DFT results

Ca₅B₃O₉F (space group Cm), +1.5% uniaxial strain along [010], other dimensions held by r2SCAN+D3(BJ) => calculated minimum direct energy gap 4.849 eV
ordered In₀.₇₅Al₀.₂₅N (space group R3m) by optPBE-vdW (remark: doubtful: the gap is so narrow that the bands may be crossed or inverted) => calculated minimum direct energy gap 0.047 eV